Computed values

1. hydroxylated (101) face of α-cristobalite SiO₂ with 4.9 OH nm⁻² present as single silanols, band of the O-H stretch of weakly hydrogen-bonded OH bonded to Si (the higher in wavenumber of 2 such; one mode per cell) at the reacting site after the step Hf-O-H* + ZrCl4 → Hf-O-ZrCl3* + HCl (earlier: HfCl4 binds at O-H and loses Cl as HCl, then H2O replaces the grafted group's Cl with OH, releasing HCl (three times)), 1.6 nm² cell: DFT-PBEsol (remark: such values missed their lab check in r2SCAN+rVV10; the product may have lower forms) harmonic wavenumber 3538 cm-1
2. β-trisilicon tetranitride [P6₃/m], C_N center, charge -1, Cs symmetry, local vibrational mode: the only one: HSE06 at r²SCAN's lattice (remark: may lie within the host's longitudinal optical band) harmonic wavenumber 1178 cm-1